Calculated properties

## Fe$_{3}$NiN$_{4}$ (space group No. 215)
PET-OMat-S (machine-learned potential) results
lowest optical phonon at the zone centre (negative if imaginary): 108.5 cm⁻¹

## aluminum selenide (Al$_{2}$Se$_{3}$) (space group No. 109)
GGA-PBEsol results
bulk modulus: 26 GPa

## TlInCdGeTe$_{4}$ (space group No. 23), fixed TlInCdGeSe$_{4}$ cell
GGA-PBEsol results
density of states within about 0.2 eV of the Fermi level: 0.169 states/eV per atom
shear modulus (Hill average): 23.34 GPa
Young's modulus (Hill average): 61.17 GPa
Poisson's ratio (Hill average): 0.310
longitudinal speed of sound in a polycrystal: 3.233 km/s
transverse speed of sound in a polycrystal: 1.695 km/s

## Mn$_{2}$C (space group No. 194), fixed Mn$_{2}$N cell
HSE results
bulk modulus: 361 GPa

## Sc$_{3}$O$_{4}$Br (space group No. 123)
GGA-PBEsol results
remark: without LO-TO splitting
highest zone-center phonon frequency: 602 cm⁻¹

## H4PdO2I2 (space group Pmna), at 2.5 GPa
GW (G0W0@r²SCAN) results
onset of strong absorption (10 per μm): 1.881 eV
reflectance at 589 nm: 30.03 %
refractive index at 589 nm: 2.972
extinction coefficient at 589 nm: 1.102
refractive index at 193 nm: 2.252
extinction coefficient at 193 nm: 0.329

## LaRu$_{2}$In$_{2}$B (space group No. 123)
LAK results
remark: doubtful: it includes the strain energy of another functional's geometry
formation energy: -0.42 eV per atom

## Zr$_{10}$NbW (space group No. 2)
r²SCAN results
volume: 22.1 Å³ per atom

## Mn$_{2}$Cl$_{2}$BrI (space group No. 160), uniaxial strain ∥ [0001]: +1%
r²SCAN+rVV10 results
mean electron effective mass: 1.67 electron masses

## AsCu3 (space group Pm-3m)
WC results
formation energy: 0.05 eV per atom
observed: AsCu3 (phase not stated): formation enthalpy -11.7 kJ/mol (298 K)

## MnRhCoAl (space group No. 215)
PBEsol+SOC results
density of states within about 0.4 eV of the Fermi level: 0.677 states/eV per atom
largest spin moment on one atom: 3.233 μB
largest orbital moment on one atom, in size: 0.023 μB
energy relative to the F-43m order: 43.82 meV/atom

## Rh$_{2}$CoAl$_{3}$ (space group No. 123)
LDA results
remark: doubtful: it includes the strain energy of another functional's geometry
formation energy: -0.93 eV per atom

## Cr$_{3}$Pt (space group No. 221)
GGA-PBEsol results
density: 11.88 g/cm³
mean distance to the nearest neighbour: 2.589 Å
lattice constant a: 3.661 Å
mean distance from the Cr site to its 12 nearest neighbours: 2.589 Å

## SrEu4Ag5 (space group P4/mmm)
GGA-PBEsol results
density: 7.872 g/cm³
mean distance to the nearest neighbour: 3.214 Å
lattice constant a: 3.753 Å
lattice constant c: 18.49 Å
mean distance from the Eu site to its 14 nearest neighbours: 3.431 Å

## InAl3N3Sb (space group Cm)
GGA-PBEsol results
volume: 15.7 Å³ per atom

## Ge5SSe3Te (space group R3m), R3m order with 7% unlike pairs
r²SCAN results
density: 5.280 g/cm³
mean distance to the nearest neighbour: 2.643 Å
lattice constant a: 3.949 Å
lattice constant c: 106.1 Å